[PBEsol] Si substituting for Rh at the Σ3 (111)[1-10] symmetric tilt grain boundary in CsCl-type RhAl, one solute atom per 0.61 nm² (remark: not checked against measurements; the solute relaxes over 1 Å off that site): solute binding energy at the most stable site relative to a substitutional site in bulk RhAl, negative if bound = -2.19 eV